Simulation summary

1. CrPd3As2 (space group Ibam): PET-OMat-S (machine-learned potential) frequency of the lowest Γ-point optical mode (negative values denote imaginary frequencies) -32.33 1/cm
2. Ca3Y2MoO9 (space group P-3m1): HSE06 calculated band gap 3.39 eV
3. BaClI (space group C2/m): HSE06 calculated minimum direct energy gap 5.414 eV
4. BaAu4Sb2 (space group R-3m): r²SCAN D_calc 11.21 g/cm3, mean nearest-neighbour distance 2.854 Å, a-axis lattice constant 4.740 Å, c 26.69 Å, mean bond length between the Ba site and its 14 nearest neighbours 3.638 Å
5. BaSrRhSi (space group R3m): PBEsol (remark: doubtful) average electron speed at the Fermi level 2.419 10⁵ m/s
6. Li7Au2 (space group P-31m): PBEsol (remark: without LO-TO splitting) highest Γ-point phonon frequency 403 1/cm
7. Tl2CuCl2Br2 (space group I4/mmm): MACE-MPA-0 (machine-learned potential) B0 14 GPa
8. Z-phase NbCrN, -0.5% uniaxial strain along [110]: rMS-RPBEl N(E) within ~0.2 eV of EF 0.363 states/eV per atom, strain energy 0.626 meV per atom, tension-positive uniaxial stress -3.250 GPa